Calculated properties

Calculations on tetragonal Ag3Mg2Ca [P4/mmm, tetragonal] with r2SCAN yield a hyperbolic spectral bandwidth Δ(ħω) of 0.00 eV and a mean imaginary dielectric constant ε₂ due to interband transitions at wavelengths of 800 to 2500 nm of 34. With r2SCAN, we obtain for tetragonal Pt3YSi [P4mm, tetragonal] a hyperbolic spectral bandwidth Δ(ħω) of 0.00 eV and a mean imaginary dielectric constant ε₂ due to interband transitions at wavelengths of 800 to 2500 nm of 30. With r2SCAN, we obtain for Mg3Pd4Ga4 [Immm] a hyperbolic spectral bandwidth Δ(ħω) of 0.00 eV and a mean imaginary dielectric constant ε₂ due to interband transitions at wavelengths of 800 to 2500 nm of 57. With r2SCAN, we obtain for Mg3Ga3Sn [P63/m] a hyperbolic spectral bandwidth Δ(ħω) of 0.00 eV and a mean imaginary dielectric constant ε₂ due to interband transitions at wavelengths of 800 to 2500 nm of 95. With r2SCAN, we obtain for monoclinic ordered AgGa1.5Al0.5 [C2/m, monoclinic] a hyperbolic spectral bandwidth Δ(ħω) of 0.00 eV and a mean imaginary dielectric constant ε₂ due to interband transitions at wavelengths of 800 to 2500 nm of 80. Calculations on ZrNb2Mo [P4/mmm] with r2SCAN yield a hyperbolic spectral bandwidth Δ(ħω) of 0.00 eV and a mean imaginary dielectric constant ε₂ due to interband transitions at wavelengths of 800 to 2500 nm of 42. With r2SCAN, we obtain for Sr2Ag2In3 [C2/m] a hyperbolic spectral bandwidth Δ(ħω) of 0.00 eV and a mean imaginary dielectric constant ε₂ due to interband transitions at wavelengths of 800 to 2500 nm of 41. With r2SCAN, we obtain for tetragonal Rh5Y4La [P4/mmm, tetragonal] a hyperbolic spectral bandwidth Δ(ħω) of 0.00 eV and a mean imaginary dielectric constant ε₂ due to interband transitions at wavelengths of 800 to 2500 nm of 34. With r2SCAN, we obtain for Ba2SrIn2 [C2/m] a hyperbolic spectral bandwidth Δ(ħω) of 0.00 eV and a mean imaginary dielectric constant ε₂ due to interband transitions at wavelengths of 800 to 2500 nm of 27. With r2SCAN, we obtain for monoclinic InAu6Zr [C2/m, monoclinic] a hyperbolic spectral bandwidth Δ(ħω) of 0.00 eV and a mean imaginary dielectric constant ε₂ due to interband transitions at wavelengths of 800 to 2500 nm of 48. Calculations on tetragonal Cu3Ni [I4/mmm, tetragonal] with r2SCAN yield a hyperbolic spectral bandwidth Δ(ħω) of 0.00 eV and a mean imaginary dielectric constant ε₂ due to interband transitions at wavelengths of 800 to 2500 nm of 30. With r2SCAN, we obtain for Sc3Cu2Zn3 [P-62m] a hyperbolic spectral bandwidth Δ(ħω) of 0.00 eV and a mean imaginary dielectric constant ε₂ due to interband transitions at wavelengths of 800 to 2500 nm of 36.